When Sb2Se2Te in C2/m is calculated with rev-vdW-DF2, the calculated band gap Eg is 0.2 eV.